We ran PET-OMAD-S (machine-learned potential) on chalcopyrite AuInS2 and found that its atomic volume is 23.7 Å^3/atom.

When GaAl2PAs2 in P3m1, No. 156 (pressurized to 1 GPa) is calculated with DFT-r2SCAN, the computed band gap is 1.58 eV.

We ran vdW-DF-C09 on Ta5VSe4 in Cmmm, No. 65 and found that its computed band gap is 0.00 eV.

When KLaSi2O6 in Fm-3m, No. 225 is calculated with LC-ωPBE (remark: without LO-TO splitting), the top zone-centre optical mode is 857 cm⁻¹.

When Ta3NiPt in Fmm2, No. 42 is calculated with DFT-HSE06, the density of states within about 0.4 eV of the Fermi energy is 0.552 states/eV per atom and the alloy formation enthalpy from the I4/mmm parent compounds Ta3Ni2 and Ta3Pt2 is -14.52 meV atom⁻¹.

When MnGaO3 in P63/mmc, No. 194 is calculated with CHGNet 0.3.0 (machine-learned potential), the atomic volume is 10.9 Å^3/atom.

When In3AlAsSb3 in Pm is calculated with MACE-MPA-0 (machine-learned potential), the polycrystalline shear modulus in the Voigt-Reuss-Hill approximation is 18.93 GPa, the Hill-averaged Young's modulus is 49.79 GPa, the νH is 0.315, the empirically estimated Vickers hardness is 2.859 GPa, the polycrystalline longitudinal sound velocity is 3.694 km s⁻¹ and the transverse wave speed cT in a polycrystalline solid is 1.920 km s⁻¹.

We ran WC on Ta2TiN3 in P-62c, No. 190 and found that its density of states within about 0.4 eV of the Fermi energy is 0.260 states/eV per atom.